SiCl3 adsorbed on Si-terminated PtSi(011) (axes b < a < c) precovered with 10.1 Pt per nm², 1.58 nm² cell by r2SCAN+rVV10//rev-vdW-DF2 (remark: the same calculation in rev-vdW-DF2 missed its lab check on clean surfaces; an adsorbed state may be short-lived) → formation energy E_f with respect to gaseous HCl, SiH4 and H2 -5.01 eV, change in adsorption energy relative to the clean surface (positive = weaker binding) -1.25 eV
Rh(cyclo[CCHCHCHCH])(ads) on rhodium (100) by optB88-vdW//rev-vdW-DF2 (remark: the same calculation in rev-vdW-DF2 missed its lab check; an adsorbate's ring lies on the surface, and has nearly left its metal) → E_form (ref. Rh(s), CH4(g), H2(g)) 4.91 eV
O interstitial in amorphous In-Ga-Zn-O (In:Ga:Zn = 2:1:1), at a site where it rests at charge 0 as a peroxide ion, with O bonded to Zn at 2.06 Å, In at 2.18 Å, In at 2.40 Å, and O bonded to In at 2.16 Å, In at 2.19 Å, Zn at 2.28 Å, Fermi level at the conduction band minimum, against ½O2 by HSE06 (relaxed in HSE06) (remark: a learned potential made the glass; not checked against measurements, and a related check on crystals missed; one site in one model; a lower form exists) → energy required to form the defect in charge state -2 -0.67 eV
Cl interstitial defect in a low-density amorphous InGaZnO4 network (5.53 g cm⁻³), site where it relaxes to chloride at q = -1, with Cl–Zn bonds of 2.23 and 2.44 Å, Fermi level at the CBM, referenced to ½Cl2 by HSE06 (remark: a learned potential made the glass; not checked against measurements; one site in one model) → energy required to form the defect in charge state -1 -1.42 eV
Ti(N(CH3)2)Cl adsorbed on Si/Ti-terminated Ti5Si3(0001) by rev-vdW-DF2 (remark: this method missed its lab check; the program warned about an electronic state) → formation energy w.r.t. Ti(s) + CH4(g) + NH3(g) + HCl(g) + H2(g) -2.20 eV
O_i near the interfaces of HfO2 with a SiO2 interlayer on Si(001), 0.6 Å into the Si from interface 1, the upper (001) face of Si against SiO2, bonded to 2 Si at charge 0, bonded to 2 Si at charge -2, Fermi level at the VBM of Si, against O2 molecules by r2SCAN (remark: one site in one model; its rebonding leaves an atom further out short of a bond; not converged with the cell's size; its depth differs with its charge; not checked against measurements) → formation energy of the -1 charge state -1.40 eV
Rh(CH2CHCH2) on Al/Rh-terminated RhAl(110) with 3.0 preadsorbed I atoms/nm², lateral cell area: 1.01 nm² by rev-vdW-DF2 (remark: this method missed its lab check on clean surfaces) → E_form (ref. Rh(s), CH4(g), H2(g)) 2.43 eV, change in adsorption energy relative to the clean surface (positive = weaker binding) -0.50 eV
H adatom on the Ni-terminated (100) facet of δ-Ni2Si, with lattice parameters b < a < c and 5.7 SiCl per nm² preadsorbed, lateral cell area: 1.05 nm² by optB88-vdW//rev-vdW-DF2 (remark: the same calculation in rev-vdW-DF2 missed its lab check on clean surfaces) → formation energy E_f with respect to gaseous H2 -0.19 eV, change in adsorption energy relative to the clean surface (positive = weaker binding) 0.02 eV
EtCp adsorbed on Al/Ru-terminated RuAl(110) by RPBE//rev-vdW-DF2 (remark: the same calculation in rev-vdW-DF2 missed its lab check) → formation energy referenced to gas-phase CH4 and H2 7.65 eV
AlH(CH3) adsorbed on Al-terminated Al3Ta(110) precovered with 17.9 Ta per nm², 1.4 nm² cell by optB88-vdW//rev-vdW-DF2 (remark: the same calculation in rev-vdW-DF2 missed its lab check on clean surfaces; an adsorbed state may be short-lived) → E_form (ref. Al(s), CH4(g)) -1.79 eV, change in adsorption energy relative to the clean surface (positive = weaker binding) -1.75 eV
Al(CH3)I adsorbed on Al/Cu-terminated θ-CuAl2(101) by rev-vdW-DF2 (remark: this method missed its lab check) → E_f (vs. Al(s), CH4(g), HI(g), H2(g)) -1.39 eV
interstitial O in amorphous In-Zn-O with an In/Zn atomic ratio of 2/1, where, in charge state 0, a peroxide bond joins an O with 2.21 and 2.37 Å bonds to In and an O with 2.18 and 2.18 Å bonds to In, E_F at the conduction band bottom, referenced to half the energy of O2 by HSE06 (relaxed in HSE06) (remark: a learned potential made the glass; not checked against measurements, and a related check on crystals missed; one site in one model; includes a lasting rearrangement of the glass) → energy required to form the defect in charge state 0 0.64 eV, energy required to form the defect in charge state -1 0.70 eV, energy required to form the defect in charge state -2 -0.58 eV
N on O's site near the interface of SiO2 on Si(001), 0.3 Å into the Si from interface 2, at a site bonded to 2 Si, Fermi level at the VBM of Si, against N2 molecules and O2 molecules by r2SCAN (remark: one site in one model; not checked against measurements) → formation energy of the 0 charge state 4.03 eV, formation energy of the -1 charge state 4.24 eV
NH2NH adsorbed on Mo(110) precovered with 1.1 PhMe per nm², lateral cell area: 1.75 nm² by RPBE//rev-vdW-DF2 (remark: the same calculation in rev-vdW-DF2 missed its lab check on clean surfaces) → formation energy referenced to gas-phase NH3 and H2 0.66 eV
cyclo[CCHCHCHCH] adsorbed on Si-terminated MnP-type RhSi(011) (axes b < a < c) precovered with 12.6 Si per nm², lateral cell area: 1.58 nm² by optB88-vdW//rev-vdW-DF2 (remark: the same calculation in rev-vdW-DF2 missed its lab check on clean surfaces; the surface itself rearranges; the search may have missed a lower arrangement of the layer) → formation energy referenced to gas-phase CH4 and H2 5.21 eV, change in adsorption energy relative to the clean surface (positive = weaker binding) -0.34 eV
atomic N adsorbed on Ru(0001) precovered with 1.3 hfac per nm², 1.59 nm² cell, hfac: hexafluoroacetylacetonate by rev-vdW-DF2 (remark: this method missed its lab check on clean surfaces) → formation energy referenced to gas-phase NH3 and H2 -0.42 eV
an O vacancy near the interface of Hf0.5Zr0.5O2/SiO2 on Si(001), 0.6 Å into the amorphous SiO2 from interface 2, the first interface of SiO2 with Hf0.5Zr0.5O2, at a site bonded to 2 Si, Fermi level at the VBM of Si, against O2 molecules by HISS (remark: one site in one model; the carrier is trapped on other atoms nearby; not converged with the cell's size; not checked against measurements) → formation energy of the +1 charge state 7.35 eV
CHC adsorbed on Si-terminated NbSi2(10-12) precovered with 11.7 Si per nm², 1.53 nm² cell by RPBE//rev-vdW-DF2 (remark: the same calculation in rev-vdW-DF2 missed its lab check on clean surfaces; the surface itself rearranges; the layer has a lower arrangement that the search missed) → formation energy referenced to gas-phase CH4 and H2 3.78 eV, change in adsorption energy relative to the clean surface (positive = weaker binding) 1.00 eV
adsorbed COOH on the silicon-terminated (210) surface of HfSi (indexed with b < c < a) by RPBE//rev-vdW-DF2 (remark: the same calculation in rev-vdW-DF2 missed its lab check) → formation energy E_f with respect to gaseous H2O, CH4 and H2 2.08 eV
SiH2Cl adsorbed on Co/Si-terminated CoSi(100) precovered with 13.7 Si per nm², 1.17 nm² cell by rev-vdW-DF2 (remark: this method missed its lab check on clean surfaces) → formation energy E_f with respect to gaseous SiH4, HCl and H2 -1.59 eV, change in adsorption energy relative to the clean surface (positive = weaker binding) 0.69 eV
C on Si's site near the interface of nitrided SiO2 on the polar faces of 4H-SiC, 1.1 Å into the 4H-SiC from interface 2, the C face, (000-1), of 4H-SiC against nitrided SiO2, at a site bonded to 2 C + 2 N, Fermi level at the VBM of 4H-SiC, against graphite and Si by r2SCAN (remark: one site in one model; its depth differs with its charge; not checked against measurements) → formation energy of the -4 charge state 15.27 eV
N(ads) on Ir(211) with an existing CHC coverage of 3.7 nm⁻², lateral cell area: 1.09 nm² by RPBE//rev-vdW-DF2 (remark: the same calculation in rev-vdW-DF2 missed its lab check on clean surfaces; the search may have missed a lower arrangement of the layer) → formation energy referenced to gas-phase NH3 and H2 1.29 eV, change in adsorption energy relative to the clean surface (positive = weaker binding) 0.82 eV
interstitial O in amorphous In-Zn-O with an In/Zn atomic ratio of 5/1, at a site where it sits at charge 0 as a peroxide ion, one O bonded to In at 2.13 and 2.21 Å, the other O to In at 2.14, 2.33 and 2.63 Å, E_F at the CBM, referenced to ½O2 by DD-PBE0 (remark: a learned potential made the glass; not checked against measurements, and a related check on crystals missed; one site in one model; includes a lasting rearrangement of the glass) → energy required to form the defect in charge state -2 -0.39 eV
interstitial H in amorphous Sn-Zn-O with an Sn/Zn atomic ratio of 1/2, mean of 5 sites, hydroxyl O bonded to 1 Sn + 1 Zn, E_F = E_CBM, relative to ½H2 by HSE06 (remark: a learned potential made the glass; not checked against measurements) → energy required to form the defect in charge state +1 -0.80 eV
CH3CH2CH2 adsorbed on Si-terminated ZrSi2(021) (c < a < b) by RPBE//rev-vdW-DF2 (remark: the same calculation in rev-vdW-DF2 missed its lab check) → formation energy referenced to gas-phase CH4 and H2 1.77 eV
SiHCl2 on Si-terminated Mo3Si(110) with 17.7 Mo atoms per nm² preadsorbed, lateral cell area: 1.35 nm² by RPBE//rev-vdW-DF2 (remark: the same calculation in rev-vdW-DF2 missed its lab check on clean surfaces; an adsorbed state may be short-lived) → formation energy E_f with respect to gaseous HCl, SiH4 and H2 -3.28 eV, change in adsorption energy relative to the clean surface (positive = weaker binding) -1.26 eV
SiH3SiHSiH3 adsorbate on RuSi(110) in the CsCl structure, terminated by both Ru and Si, carrying 14.4 preadsorbed Si per nm², lateral cell area: 0.97 nm² by optB88-vdW//rev-vdW-DF2 (remark: the same calculation in rev-vdW-DF2 missed its lab check on clean surfaces; the surface itself rearranges) → formation energy referenced to gas-phase SiH4 and H2 -0.81 eV
AlH(ads) on Ni2Al3(10-11) with Al termination by RPBE//rev-vdW-DF2 (remark: the same calculation in rev-vdW-DF2 missed its lab check) → E_form (ref. Al(s), H2(g)) -0.24 eV
AlH(acac) adsorbed on Al-terminated NiAl(100), acac: acetylacetonate by RPBE//rev-vdW-DF2 (remark: the same calculation in rev-vdW-DF2 missed its lab check) → E_f (vs. Al(s), CH4(g), H2O(g), H2(g)) 3.61 eV
TiSi (Pnma), neutral Si vacancy, rich limits set by the pure elements or spontaneous vacancies, ignoring other compounds by PBEsol on r2SCAN geometries (remark: not checked against measurements) → energy of formation at Ti-rich chemical potentials 1.30 eV, energy of formation at Si-rich chemical potentials 3.01 eV
a-La2O3/a-HfO2 interface with a nearby oxygen vacancy, 4.9 Å into the amorphous La2O3 from interface 1, site bonded to 4 La, E_F at the VBM of amorphous La2O3, vs. O2 molecules by r2SCAN (remark: one site in one model; not checked against measurements) → formation energy of the -1 charge state 9.60 eV, formation energy of the -2 charge state 13.42 eV
ScI on (010)-oriented ScSi with a mixed Sc/Si terminating layer (crystal axes chosen so that c < a < b) by r2SCAN+rVV10//rev-vdW-DF2 (remark: the same calculation in rev-vdW-DF2 missed its lab check) → E_form (ref. Sc(s), HI(g), H2(g)) -1.98 eV